{"compound": "In2AlNP2", "space_group": "Imm2", "system": "(100) surface, 9.4 Å film", "method": "LAK", "computed bandgap energy [eV]": 1.22}